Calculated properties

PBE+SOC gives the Pd(001) surface (Fm-3m, cubic) (9.8 Å thick layer) a calculated band gap E_g of 0.00 eV. Experiment gives bulk Pd (Fm-3m) a band gap of 0 eV (a metal, no gap).